Simulation summary

With GGA-PBE, we obtain for Mg6P3As (R-3m) a mean electron mass of 0.30 m_e. With GGA-PBE, we obtain for Mg3Al2N4 (C2/c, #15) (+2.4% uniaxial strain along [100]) a mean electron mass of 0.26 m_e. Calculations on w-BN (-1.6% biaxial strain in the (11-20) plane) with GGA-PBE yield a mean electron mass of 0.41 m_e. With GGA-PBEsol, we obtain for ordered Cd0.2Zn0.8Se (I-4m2, #119) (+1.5% shear strain between [110] and [001]) a mean electron mass of 0.08 m_e. Calculations on hexagonal Na3Sb (P63/mmc, #194) (+1.5% biaxial strain in the (0001) plane) with WC yield a mean electron mass of 0.06 m_e. With LDA, we obtain for Al2S3 (P61, #169) (at 2 GPa) a mean electron mass of 0.58 m_e. Calculations on MgGeO2 (P4mm, #99) with vdW-DF-cx yield a mean electron mass of 0.82 m_e. Calculations on Si2As2O (Cmc21) with GGA-PBEsol yield a mean electron mass of 0.37 m_e.